First-principles data

| formula | system | method | remark | result |
|---|---|---|---|---|
| rutile TiO2 with 2 Ga_Ti and 1 V_O per 8-f.u. cell | lowest-energy config. found, fully strained (110) epi film on IrO2, SG P1 | r²SCAN+rVV10 | not checked against measurements; for one orientation of the dopants | mean bond length of Ga 1.939 Å; shortest bond of Ga 1.873 Å; effective coordination number of Ga 4.9; largest displacement of Ga from its ideal site 0.37 Å; mean bond length of Ti 1.944 Å; shortest bond of Ti 1.772 Å |
| 180° DW on (11-20) in wurtzite-type GaP | armchair IDB, -3% biaxial strain in the c-plane | r²SCAN+rVV10 | - | mean bond length of Ga (inside a domain) 2.318 Å; mean bond length of Ga (at the wall) 2.308 Å; mean bond length of Ga (at the moving wall's transition state) 2.301 Å |
| perovskite-phase CaTiO3 with La occupying 4 of the Ca sites and Ga occupying 4 of the Ti sites in 8 formula units | one SQS supercell relaxed to zero stress, P1 symmetry | r²SCAN+rVV10 | not checked against measurements | mean bond length of Ga 1.978 Å; shortest bond of Ga 1.922 Å; effective coordination number of Ga 6; largest displacement of Ga from its ideal site 0.05 Å; largest displacement of O from its ideal site 0.45 Å |
| 180° DW on (10-10) in wurtzite-type Ga0.954B0.046N | IDB* (zigzag) domain wall, one random supercell of 216 sites, no configurational averaging | r²SCAN+rVV10 | - | mean bond length of Ga (inside a domain) 1.942 Å; mean bond length of B (inside a domain) 1.653 Å; mean bond length of Ga (at the wall) 1.936 Å; mean bond length of B (at the wall) 1.645 Å |
| Ga/Ta co-substituted rutile TiO2 (3 Ga and 3 Ta per 8 f.u., each replacing one Ti) | one quasi-random cell, stress-free, space group Imm2 | r²SCAN+rVV10 | not checked against measurements | mean bond length of Ga 1.986 Å; shortest bond of Ga 1.951 Å; effective coordination number of Ga 6; largest displacement of Ga from its ideal site 0.07 Å; mean bond length of Ti 1.947 Å; shortest bond of Ti 1.834 Å |
| 180° DW on (11-20) in wurtzite-type Ga0.750Sc0.250N | armchair inversion domain wall, one random 240-site supercell | r²SCAN+rVV10 | - | mean bond length of Ga (inside a domain) 1.958 Å; mean bond length of Sc (inside a domain) 2.068 Å; mean bond length of Ga (at the wall) 1.955 Å; mean bond length of Sc (at the wall) 2.063 Å |
| the 180° domain wall on (11-20) in wurtzite Ga0.683Sc0.317N | the armchair inversion boundary, one random arrangement of 240 sites | r²SCAN+rVV10 | - | mean bond length of Ga (inside a domain) 1.962 Å; mean bond length of Sc (inside a domain) 2.073 Å; mean bond length of Ga (at the wall) 1.958 Å; mean bond length of Sc (at the wall) 2.069 Å |
| 180° DW on (21-30) in wurtzite-type Ga0.815Sc0.185N | IDB* inversion domain boundary, kinks every 2½ unit cells, wall step by motion of these kinks, one realization of random disorder on 216 sites | r²SCAN+rVV10 | - | mean bond length of Ga (inside a domain) 1.954 Å; mean bond length of Sc (inside a domain) 2.065 Å; mean bond length of Ga (at the wall) 1.951 Å; mean bond length of Sc (at the wall) 2.061 Å |
| 180° DW on (21-30) in wurtzite-type GaN | kinked IDB*, kink spacing 2½ cells, migrating by kink motion, +4% biaxial strain perpendicular to the polar axis | r²SCAN+rVV10 | - | mean bond length of Ga (inside a domain) 1.985 Å; mean bond length of Ga (at the wall) 1.982 Å; mean bond length of Ga (at the moving wall's transition state) 1.990 Å |
| 180° DW on (10-10) in wurtzite-type Ga0.500Sc0.500N | IDB* (zigzag) domain wall, one random supercell of 216 sites, no configurational averaging | r²SCAN+rVV10 | - | mean bond length of Ga (inside a domain) 1.970 Å; mean bond length of Sc (inside a domain) 2.093 Å; mean bond length of Ga (at the wall) 1.968 Å; mean bond length of Sc (at the wall) 2.103 Å |